DFT results

Within HSE06@PBE, PtS$_{4}$Zr [P2/m] (uniaxial [010] strain of +1.2%) is found to have a computed E$_{g}$ of 1.19 eV.